DFT results

Calculations on a Zn atom (bonded to 4 O at 1.91 to 2.09 Å) in a-InGaZnO4 (low density, 4.75 g/cc) (undefected host, quenched structure no. 7) with r2SCAN with semicore states (remark: such values missed their lab check; a learned potential made the glass; the sign means little, as η is near 1) yield a nuclear quadrupole coupling constant C_Q of ⁶⁷Zn of 24.9 MHz.